NaLi$_{4}$CuSb$_{2}$ (Cc, No. 9)
functional: r²SCAN
E$_{form}$: -0.57 eV atom⁻¹

CoPd2 (P4/nmm)
functional: r²SCAN
volume: 13.7 Å^3/atom

ZnBeSi$_{2}$N$_{4}$ (I-4, No. 82)
functional: HSE
calculated E$_{gap}$: 4.79 eV

Mg$_{3}$WN$_{4}$ (I-42m, No. 121)
functional: r2SCAN+rVV10
G-modulus: 67 GPa
tensile modulus: 172 GPa

Ba$_{3}$PO$_{4}$N (P2$_{1}$/c, No. 14)
functional: r²SCAN
B$_{0}$: 66 GPa

SrNbO$_{3}$F (Pna2$_{1}$, No. 33)
functional: r²SCAN
magnetic moment per atom: 0.00 μ_B/atom

Ba$_{2}$Ca$_{13}$Pt$_{6}$In$_{3}$ (C2/m, No. 12)
functional: GGA-PBEsol
volume: 28.0 Å^3/atom

HgCd$_{4}$S$_{5}$ (R3m, No. 160)
functional: HSE06+D3
magnetic moment per atom: 0.00 μ_B/atom

TaNbC2 (P63/mmc)
functional: r²SCAN
formation energy with respect to competing phases: -12 meV per atom
total density of states (TDOS) at E$_{F}$: 0.17 per eV per atom

CsHf$_{2}$Ge$_{2}$S$_{2}$ (I4/mmm, No. 139)
functional: r2SCAN+rVV10
formation energy with respect to competing phases: 172 meV per atom
total density of states (TDOS) at E$_{F}$: 0.35 per eV per atom

HgTi2O5 (Cmcm)
functional: r²SCAN
magnetic moment per atom: 0.00 μ_B/atom

Sc4Ir3Hg3 (P4/mmm)
functional: r²SCAN
calculated E$_{gap}$: 0.00 eV